Formula & Symmetry & Method & Result \\
\hline
TlMnCrCl$_{6}$ & P312 & r2SCAN+U+rVV10 & energy of formation -1.42 eV/atom \\
Y$_{2}$Cu$_{2}$Sn & P4/mbm & DFT-r2SCAN & states at the Fermi level per eV per atom of its element (Y 4d) 0.77; states at the Fermi level per eV per atom of its element (Cu 3d) 0.065; states at the Fermi level per eV per atom of its element (Sn 5s) 0.017; states at the Fermi level per eV per atom of its element (Sn 5p) 0.32 \\